DFT results

The reaction SiH3* → SiH* + H2(g) (elimination from an adsorbed fragment; the group's H leaves with one of its own H atoms) at two bonded surface atoms (Ge-SiH3 and Ge-H) on H-terminated Ge(110) except at the reaction site (1.36 nm² simulation cell) was studied in r2SCAN+rVV10 (remark: the saddle covers only part of the step), where its H-H distance at the transition state (a bond that the reaction forms) equals 1.12 Å, its Si-H distance at the transition state (a bond that the reaction breaks, shorter of two) equals 1.55 Å, its Si-H distance at the transition state (a bond that the reaction breaks, longer of two) equals 1.63 Å and its lower bound on the transition state's imaginary frequency equals 940 cm-1.
Within a mean-field microkinetic model on r2SCAN+rVV10//rev-vdW-DF2 (worse than guessing on published processes), thermal ALD of Ru on Ru(0001) from Ru(cod)(CO)3, then H2O (doses: 10 Pa for 2 s then 100 Pa for 10 s, with 5 s purges, cod: 1,5-cyclooctadiene) (remark: this model missed its lab check; the model has no sink for the precursor's carbon, so any that stays limits growth; no sign that the precursor is stable) is found to have a highest temperature of the ALD window (scanned from 50 to 400 °C) of 400 °C.
Within r2SCAN+rVV10, a parallel-plate capacitor of wurtzite-type GaN(0001) with both Rh(111) plates grounded (8-cation-plane slab, fcc Rh epitaxially strained to the slab, atomically abrupt contacts, no domain walls) (remark: this method missed its lab check; includes any change in the interface's bonding) is found to have a change in the electron barrier on polarization switching (pointing away from the electrode minus toward it) of -0.17 eV, a change in the electron barrier on polarization switching (pointing away from the electrode minus toward it, scaled to a thick film) of -0.17 eV and an effective screening length of -0.006 Å.
Boron-site carbon complexed with the hydrogen interstitial (C_B–Hᵢ) in c-boron nitride (ground-state configuration in each charge state) was studied in r2SCAN (remark: not checked against measurements), where its lowest principal value of the elastic dipole (positive if it expands the crystal) (charge -2, Fermi level at the valence band top) equals 6.7 eV, its middle principal value of the elastic dipole (positive if it expands the crystal) (charge -2, Fermi level at the valence band top) equals 26.1 eV and its highest principal value of the elastic dipole (positive if it expands the crystal) (charge -2, Fermi level at the valence band top) equals 47.2 eV.
Within r2SCAN+rVV10, the reaction [C4H8O]* + Ru(PhEt)(Et-chd) → [C4H8O]Ru(PhEt)* + Et-chd (Ru(PhEt)(Et-chd) = (1-ethyl-1,4-cyclohexadiene)(ethylbenzene)ruthenium) at a full inhibitor layer of butanal (bound by butanal → C4H8O*; 0.9 per nm²) on amorphous Si₃N₄, surface groups: 4.3 NH₂/nm² + 4.3 NH/nm² (1.16 nm² periodic slab model) (remark: not checked against measurements; a spectator ligand has slipped on or left its metal; its edge-sharing tetrahedra may be unusually reactive; one patch of a glass that a learned potential made; the slab has a lower form) is found to have a reaction energy (from the separated reactants to the adsorbed products) of 1.37 eV and a reaction energy (from the separated reactants to the separated products) of 2.22 eV.
SiGe (F-43m) with Sb on 3.12% of the Ge sites (7.3×10²⁰ cm⁻³) (ordered alloy, periodic array of neutral dopants, at the undoped r2SCAN lattice, no spin-orbit coupling) was studied in HSE06 on r2SCAN geometries (remark: not checked against measurements), where its shift of the valence band edge on doping (aligned at the host's cores) equals -0.041 eV, its spectral weight kept by the valence band edge equals 100 %, its share of the valence band edge on Sb equals 2.5 %, its shift of the conduction band edge on doping (aligned at the host's cores) equals -0.071 eV, its spectral weight kept by the conduction band edge equals 99 % and its share of the conduction band edge on Sb equals 4.5 %.
Within ωB97M-V without VV10//ωB97X-D3(BJ), gaseous AlH3(OMe2) (name: (dimethyl ether)trihydridoaluminium) is found to have a dipole moment of 5.09 D.
Within LAK on r2SCAN geometries, an O atom (bonded to 4 Zn; 2.92 Å from the defect) at an O vacancy holding one H (charge +1; as H on metal; the missing O was bonded to 2 Ga and 2 Zn; nearest metals Zn at 1.6 Å, Zn at 1.9 Å, Ga at 3.1 Å, Zn at 3.1 Å and Ga at 3.2 Å) in amorphous Ga-Zn oxide (Ga:Zn = 1:1) (remark: such values missed their lab check; a learned potential made the glass; includes a lasting rearrangement of the glass) is found to have a quadrupole coupling C_Q of ¹⁷O of 1.76 MHz.
Within BEEF-vdW on rev-vdW-DF2 geometries, an ordered monolayer of the thiol C12H10S (R-SH → RS* + H*, R = biphenyl-4-yl, H* on a surface anion) on alpha-phase Al₂O₃ with a clean exposed (0001) plane (packing density 3.41 molecules/nm², 2 per supercell) (remark: this kind of calculation missed its lab check; such changes were mostly too negative) is found to have a change in work function on coating (the step in the vacuum level, with no band bending) of 0.69 eV.
Within B2GP-PLYP-D3(BJ)//ωB97X-D3(BJ), H atom elimination from WO₂H₂ upon gas-phase electron capture to leave the WO₂H⁻ anion (remark: not checked against measurements; a ground state's spin is unsure) is found to have a thermochemical threshold energy at 0 K of 1.47 eV.
Within optB88-vdW//rev-vdW-DF2, the reaction 3 NiCp2(g) + 2 SiCl4(g) + 7 H2(g) → Ni3Si2(s) + 6 CpH(g) + 8 HCl(g) (remark: this method missed its lab check, putting depositions too far uphill) is found to have an electronic reaction energy of 1.22 eV, a reaction free energy with each gas at 1 bar (200 °C) of -0.36 eV, a reaction free energy with each gas at 1 bar (300 °C) of -0.78 eV and a reaction free energy with each gas at 1 bar (400 °C) of -1.16 eV.
Within r2SCAN, BaIn (Cmcm) (axes c < a < b) is found to have a lattice constant a of 8.246 Å, a lattice constant b of 12.694 Å and a lattice constant c of 5.580 Å.